First-principles data

r2SCAN on HSE06 geometries gives an Al-for-Hf substitution adjacent to an Al-for-Zr substitution (AlHf–AlZr) in HfZrO4 in No. 7 (polar orthorhombic phase, Hf and Zr in alternate (001) planes, charge -1, spin 1/2, about C1 symmetry, nucleus: O with 2 Hf at 2.00 to 2.19 Å and 1 Zr at 2.14 Å, 2.69 Å from the atom with the most spin) (remark: this charge is never the stable one; in a test radical the isotropic part was over 25% off the all-electron value) an isotropic ¹⁷O HFCC of -12.8 MHz and a ¹⁷O anisotropic HFCC A_aniso (A∥ = A_iso + 2A_aniso) of -10.8 MHz.
r2SCAN on r2SCAN+rVV10 geometries gives the reaction Si-CH3 + HBr → Si-Br + CH4 of one molecule with one Si-CH3 bond in organosilicate glass (SiCOH) with one methyl group to three Si (modelled as Si30C10O55H30) (at one 1.83 Å bond picked as typical, with the attacked Si bonded to 3 O and 1 C, and the leaving C to 3 H and 1 Si at angles of 110°, 111° and 111° to the bond) (remark: the same calculation in r2SCAN+rVV10 missed its lab check on reaction energies; the glass is a bond-switching model) an E(reacted glass) + E(gas-phase by-product) − E(pristine glass) − E(gas-phase reactant) of -0.91 eV.
r2SCAN predicts that the H_O centre in a-In2O3 computed in 150-atom cells (total charge +1, r(H–In)₁ = 1.98 Å, r(H–In)₂ = 2.08 Å, r(H···O) = 2.61 Å to the nearest O) (remark: a learned potential made the glass; this method's wavenumbers just missed their lab check) has a top harmonic frequency among the H vibrations of 1092 cm⁻¹ and a Bader atomic charge of H of -0.49 e.
transition-state theory on RPBE with rev-vdW-DF2's prefactor predicts that a single Co adatom on θ-TaN(0001), with a full layer of NH in the places of the next N (remark: the same calculation in r2SCAN+rVV10 missed its lab check on barriers; an idealized termination) has a Γ_hop per path in the easiest direction at 25 °C of 0.0040 s⁻¹, a Γ_hop per path in the easiest direction at 100 °C of 4.9 s⁻¹, a Γ_hop per path in the easiest direction at 250 °C of 17000 s⁻¹ and a Γ_hop per path in the easiest direction at 400 °C of 1.5e+06 s⁻¹.
harmonic transition-state theory on r2SCAN+rVV10//rev-vdW-DF2 predicts that the conversion of adsorbed Al(CH3)2Cl2 and adsorbed NiCl into adsorbed Al(CH3)Cl2 and adsorbed Ni(CH3)Cl on Al-terminated NiAl(100) (remark: the same calculation in rev-vdW-DF2 missed its lab check on barriers; the saddle is only one stage's, and another may be higher; DFT didn't follow the whole path) has a log10 k_fwd (s⁻¹ per site, unit coverages) at 200 °C of 9.4, a log10 k_fwd (s⁻¹ per site, unit coverages) at 300 °C of 9.9, a log10 k_fwd (s⁻¹ per site, unit coverages) at 400 °C of 10.2 and a log10 of the site-normalized backward rate constant in s⁻¹ at unit coverages, 300 °C of 2.3.
DD-r2SCAN gives a Ta-for-Hf substitution adjacent to a H interstitial (Ta_Hf–H_i) in monoclinic HfO2 (spin state with total moment 1 μB for defect charge +1 and 0 μB for defect charge 0, metastable form of the defect at charge +1) (remark: one charge is never the lowest (negative U)) a ΔQ (+1/0) of 5.07 amu^½ Å and a maximum displacement of any atom between the q = +1 and q = 0 geometries of 1.05 Å.
r2SCAN gives a free-standing 1.3 nm diameter [111] nanowire of RhSi in P213 (84 atoms per repeat, as Rh42Si42, 300 K, current along the wire, by projection on atomic spheres) (remark: partly reconstructed from the ideal cut) a G_undercoordinated/G_total (ballistic) of 69.0 %.
PBEsol gives the band of the Mo-O stretch of O bonded to Mo and Zr (one mode per cell) at the reacting site after the step O-H* + MoO2Cl2 → O-MoO2Cl* + HCl on hydroxylated monoclinic ZrO2(001), with 7.5 bridging OH per nm² (1.1 nm² cell) (remark: such values missed their lab check in r2SCAN+rVV10; the product may have lower forms) a band position (harmonic approximation) of 858 cm⁻¹.
ωB97M-V/C-PCM//B3LYP-D4 predicts that Si-O bond rupture in Si(OH)3-OH induced by OH⁻ in aqueous solution (no further explicit solvent waters, etchant at 1 M, associative pathway) (remark: this method missed its lab check; with so few waters the barrier may be far off) has a Gibbs energy of activation at 25 °C taken as the largest increase from the reactants or any preceding minimum of 51.3 kJ/mol and a decadic logarithm of the Eyring–Polanyi rate per bond in s⁻¹ at 25 °C with etchant at 1 mol dm⁻³ of 3.8.
r2SCAN+rVV10 gives the reaction Si-O + HBr → Si-Br + H-O of one molecule with one Si-O bond in amorphous SiOₓ with x = 1.75 (modelled as Si40O70) (at one 1.62 Å bond picked as typical, with the attacked Si bonded to 4 O, and the leaving O to 2 Si at an angle of 127° to the bond) (remark: the glass is a bond-switching model) a zero-point energy correction to the pre-reaction complex energy (relative to the free gas and the empty glass) of 0.05 eV.
LDA gives a bilayer of GaSe-type Ga2SSe (Se-Ga-Ga-S from the bottom) on HfS2 in AbC AbbA stacking (stacking order: bottom → top, anions: uppercase, in-plane lattices: strained to match) (remark: not checked against measurements) a vdW gap d_vdW (atomic plane to atomic plane) of 2.928 Å, an electrostatic potential offset between vacuum plateaus (top minus bottom) of -117.3 mV, a wavenumber of the rigid-layer shear mode of 16.7 cm⁻¹ and an interlayer breathing mode frequency in the rigid-layer approximation of 31.1 cm⁻¹.
LAK ΔSCF on r2SCAN geometries gives a Zn atom (with a share of the trapped electrons; neighbours O at 1.97, 1.98 and 2.12 Å; nearest metal Zn at 2.49 Å; 1.86 Å from the defect) at an O vacancy (charge 0; the missing O was bonded to 1 Ga and 3 Zn; nearest metals Zn at 1.4 Å, Zn at 1.8 Å, Zn at 1.9 Å, Ga at 3.0 Å and Zn at 3.4 Å) in amorphous Ga-Zn oxide (Ga:Zn = 1:5) (remark: not checked against measurements; a learned potential made the glass; includes a lasting rearrangement of the glass) a Zn 2p core-level shift (CLS) from the mean Zn binding energy in the pristine film of -0.16 eV.
PW6B95-D3(BJ)//ωB97X-D3(BJ) gives the gas-phase abstraction by O from Pt(acetylacetonate)2, giving Pt(CH3C(O)CHC(CH2)O)(acetylacetonate) + OH (acac: acetylacetonate) (remark: the same calculation in ωB97M-V missed its lab check on transition metals' reaction enthalpies) a ΔrH(298 K) of -39.4 kJ/mol.
LAK on r2SCAN geometries predicts that the nearest metal to an H on metal at an O vacancy holding one H (charge -1; with two electrons trapped on metals) in amorphous InZnO_x (In/Zn = 1/2) (remark: such values missed their lab check; a learned potential made the glass; most sites may ionize in a larger cell; some sites include a lasting rearrangement of the glass; most sites are probably less stable than at charge +1) has a ⁶⁷Zn nuclear quadrupole coupling constant C_Q (mean absolute value, 23 sites with Zn in that position) of 16.8 MHz, a lower end of the range of ⁶⁷Zn C_Q magnitudes across 23 sites occupied by zinc of 8.9 MHz, a highest absolute value of C_Q(⁶⁷Zn) across 23 Zn-occupied sites of 24.5 MHz, a ⁶⁷Zn NQCC (C_Q) magnitude scatter (1σ, N = 23 Zn sites) of 4.2 MHz, a mean magnitude of the nuclear quadrupole coupling constant C_Q of ⁶⁷Zn over the 17 sites bonded to 3 O and 1 H of 17.7 MHz and a mean magnitude of the nuclear quadrupole coupling constant C_Q of ⁶⁷Zn over the 6 sites bonded to 4 O and 1 H of 14.1 MHz.
HSE06 predicts that an O dangling bond attached through one Si back-bond near the SiO2/Si(111) interface (at a depth of 4.2 Å in amorphous SiO2 from interface 1) (remark: one site in one model; one charge is only metastable; the defect moves or rebonds away from this site; a nearby site is lower; a lower state of another sort isn't counted; its rebonding leaves an atom further out short of a bond; this method missed its lab check) has a Fermi energy relative to the Si VBM at which charge states 0 and -1 are equally stable of 2.35 eV, a trap level depth Ec − Et for the 0/-1 transition, relative to Ec of silicon of -1.22 eV, a (0/-1) charge transition level above the a-SiO2 VBM of 5.90 eV and a trap depth below the conduction band of amorphous SiO2, 0/-1 transition of 1.57 eV.
r2SCAN+rVV10 predicts that the band of the antisymmetric deformation of GeH3 bonded to Ir (2 modes per cell) at the reacting site after the step GeH4 → GeH3* + H* on bare Ir(111) (1.0 nm² cell) (remark: such values missed their lab check in r2SCAN+rVV10; the product may have lower forms) has a harmonic frequency ω of the band's lowest-frequency mode of 857 cm⁻¹ and a maximum harmonic wavenumber among the band's modes of 862 cm⁻¹.